Calculated properties

When PtV2S6 (C2/m) (at 3 GPa) is calculated with HSE12s, the computed band gap E_g is 0.00 eV.
When Ir4MnGd2As3 (P-4m2) is calculated with MACE-MPA-0 (machine-learned potential), the lowest optical phonon frequency at Γ (imaginary shown as negative) is 48.29 cm^-1.